Calculated properties

We ran r2SCAN+D3(BJ) on a sheet of NbMoSe2Te2 (Cm) (2 layers) and found that its density of states within about 0.2 eV of the Fermi level is 0.624 states/eV per atom.
We ran LDA on a (110) thin film of BaPdTe (about 11 Å thick (on the ordered crystal's own axes), with Sr for the outermost Ba) and found that its calculated band gap is 0.58 eV.
We ran r2SCAN+D3(BJ)-ATM on a neutral O interstitial in AuCu2Sn3 (P-3m1) (36-atom cell, from the pure elements) and found that its defect formation energy is -0.69 eV.
We ran r2SCAN on Lu substituting for Y (17-fold site) in YSi3 (I4/mmm) (1 in 8) and found that its substitution energy is 0.32 eV.
We ran PBEsol on the (001) surface plane of B1 USb (12.2 Å film) and found that its work function is 4.18 eV.
When a neutral Mo-on-Ga antisite in MoGaO4 (I41md) (36-atom cell) is calculated with r2SCAN, the net spin moment of the cell is 9 μB and the largest spin moment on one atom is 1.186 μB.
When the (11-20) surface plane of Cs2Rb2HgBi2 (#166) (12.7 Å film) is calculated with HSE06, the ionization energy is 2.88 eV.
We ran HSE06 on the (110) surface plane of Hf4C3N (#123) (4.6 Å film) and found that its calculated band gap is 0.00 eV.
When Sc4Pd2CuIn (#166) is calculated with r2SCAN, the density of states within about 0.4 eV of the Fermi level is 0.661 states/eV per atom.
We ran B1WC on CdAl4Sb4Se (Cm) and found that its calculated band gap is 1.52 eV.
When a neutral vacant Bi site in La2BiO2 (#139) (25-atom cell, from the pure elements) is calculated with SCAN+rVV10 (remark: doubtful: it includes the strain energy of another functional's geometry), the defect formation energy is 1.61 eV.
When neutral antisite Co on the Ni sublattice (site 2 of 3) in CoPt3Ni2 (#12) (36-atom cell) is calculated with BEEF-vdW, the density of states within about 0.4 eV of the Fermi level is 1.268 states/eV per atom, the spin polarisation near the Fermi level is -48.86 %, the net spin moment of the cell is 27.99 μB and the largest spin moment on one atom is 1.967 μB.
We ran rSCAN on WHfTe4 (#8) (remark: doubtful: it includes the strain energy of another functional's geometry) and found that its energy of formation is -0.35 eV/atom.
When Mo substituting for V in VSiSb (P4/nmm) (1 in 8) is calculated with r2SCAN, the lattice constant a is 3.553 Å, the lattice constant c is 7.809 Å, the mean distance from the doped site to its 9 nearest neighbours is 2.724 Å and the change in volume per atom is 0.635 %.
We ran PBEsol on the (110) surface of MnPd3Al4 (P4/mmm) (6.3 Å film) and found that its work function is 4.82 eV.
When a 2D slab of CoAsO4 (#12) (2 layers) is calculated with HSE06+D3, the calculated smallest direct gap is 4.510 eV.
When a (110) film of MgYAuAg (about 7 Å thick) is calculated with PBEsol, the calculated band gap is 0.00 eV.
When Ti2RuSi2 (#127) is calculated with r2SCAN, the lattice constant a is 6.154 Å, the lattice constant c is 3.833 Å, the density is 5.788 g/cm³, the mean distance to the nearest neighbour is 2.453 Å and the shortest distance between two atoms is 2.381 Å.
When Zn4SSe2Te (#38) is calculated with HSE06, the lattice constant a is 4.064 Å, the lattice constant b is 8.131 Å, the lattice constant c is 11.49 Å, the density is 5.064 g/cm³, the mean distance to the nearest neighbour is 2.434 Å and the mean distance from Zn to its 4 nearest neighbours is 2.491 Å.
We ran r2SCAN on a sheet of W2SeTe3 (P2/m) (2 layers) and found that its mean electron mass is 0.49 m_e.
When the (11-20) surface plane of Na2Ta2SeS3 (#156) (8.5 Å film) is calculated with PBEsol, the surface energy is 1.24 J/m2.
When HfCrN (P4/nmm) is calculated with PBEsol+DMFT, the largest lasting moment of a d shell in the paramagnet is 0.331 μB, the largest instantaneous moment of a d shell is 2.004 μB and the mass enhancement of the quasiparticles is 1.367.
When a neutral vacant Zn site (site 2 of 5) in CdZn5O6 (#8) (24-atom cell) is calculated with PBEsol+D3(BJ) (remark: doubtful: the moment doesn't fit the electron count, so bands are partly filled on this k-mesh), the net spin moment of the cell is 1.881 μB and the largest spin moment on one atom is 0.374 μB.
When a (100) film of Pd4AgSn (about 8 Å thick (on the ordered crystal's own axes), with Au for the outermost Pd) is calculated with PBEsol, the work function is 5.10 eV.
We ran PBEsol on a W substitutional on Nb in TiNbCo4Ag2 (#115) (1 in 4) and found that its substitution energy is 0.91 eV.
When a Mo substitutional on Al (next to 6 Al and 8 Ru) in Ru2Al3 (#139) (1 in 15) is calculated with rev-vdW-DF2 (remark: doubtful: it includes the strain energy of another functional's geometry), the substitution energy is 1.19 eV.
When a P substitutional on C (next to 1 Nb and 3 Ta) in Ta2NbSiC4 (#156) (1 in 16) is calculated with PBEsol, the substitution energy is 0.61 eV.
We ran mBEEF on WVS4 (#8) and found that its density of states within about 0.2 eV of the Fermi level is 0.429 states/eV per atom.
When IrNi5Au2 (#71) is calculated with PBEsol (remark: doubtful), the net moment is 0.20 μB/atom.
We ran vdW-DF on NiMoAlB2 (#12) and found that its density of states within about 0.4 eV of the Fermi level is 0.368 states/eV per atom.
When Sr2CuPAs (Cmc21) is calculated with SevenNet-0 (machine-learned potential), the energy of formation is -0.84 eV/atom.
We ran r2SCAN on Hf3Nb3CoSb2 (#189) and found that its energy of formation is -0.33 eV/atom.